Calculations on the etch step (*Ge)GeH2(OH) + HF(g) → *GeH + GeH2F(OH)(g) (HF breaking the last Ge-Ge back bond) on Ge(111), with one H on each top Ge atom (1.25 nm² cell) with r²SCAN+rVV10 (remark: not checked against measurements) yield an E_ads of the reactant (negative if bound) of -0.55 eV, a reaction energy from separated reactants to separated products of -0.08 eV, an energy of the adsorbed products relative to the separated reactants of -0.34 eV and an E_des of the gaseous product of 0.26 eV. With rev-vdW-DF2, we obtain for the band of the antisymmetric N-H stretch of weakly hydrogen-bonded NH2 bonded to Si (3 modes per cell) at the reacting site before the step N-H* + Ru(EtCp)(dmpd) → N-Ru(EtCp)* + Hdmpd (dmpd = 2,4-dimethylpentadienyl) on β-Si3N4(0001) with 6.0 NH2 and 6.0 NH per nm² (1.5 nm² cell) (remark: not checked against measurements) an integrated IR absorption intensity per cell, polarised along the surface normal of 11 km/mol. With HSE06-D3(BJ)//r²SCAN+rVV10, we obtain for the reaction O-H* + O-Ti(OiPr)3* → (O)2Ti(OiPr)2* + iPrOH (later ligand exchange; following O-H* + Ti(OiPr)4 → O-Ti(OiPr)3* + iPrOH; the grafted Ti is bonded to two O and one OH of the surface) on amorphous Ta2O5 with a surface OH concentration of 4.7 per nm² (1.27 nm² cell) (remark: r2SCAN+rVV10 missed its lab check on barriers; one patch of a glass that a learned potential made; the path ends above the lowest product, and the step's own rise may be far lower) an effective energy barrier including the desorption step (largest climb from any state to any later state) of 1.79 eV. With HSE, we obtain for the zinc-lithium pair (Zn_Ga–Li_Ga) in beta-Ga2O3 (No. 12) (in its lowest form at each charge) (remark: not checked against measurements) a relaxation volume for q = -1, E_F at the VBM of 7.4 Å3, a relaxation volume in charge state -1 with the Fermi level at the conduction band minimum of 0.0 Å3, a biaxial strain coefficient of the formation energy ((001) plane, tensile strain positive) in charge state -1, Fermi energy at the valence-band maximum of -196 meV/% and a dE_f/dε (uniaxial stress ∥ [100], tensile ε > 0, q = -1, E_F = E_VBM) of -118 meV/%.